We ran PET-OMAD-S (machine-learned potential) on ordered Ta$_{0.25}$Nb$_{0.75}$P (C2) and found that its Voigt–Reuss–Hill shear modulus is 97.26 GPa, its E$_{VRH}$ is 247.9 GPa, its Poisson's ratio from the Hill-averaged bulk and shear moduli is 0.274, its aggregate compressional wave velocity V$_{P}$ is 6.333 km/s, its S-wave velocity of the polycrystalline material is 3.533 km/s and its elastic-constant Debye temperature T$_{D}$ is 469.2 K.